DFT results

* MnCaRb2F6 (space group Fm-3m, no. 225): r²SCAN+U average Rb vibrational frequency ω_av 75 cm^-1, average Ca vibrational frequency ω_av 260 cm^-1, average Mn vibrational frequency ω_av 214 cm^-1, average F vibrational frequency ω_av 220 cm^-1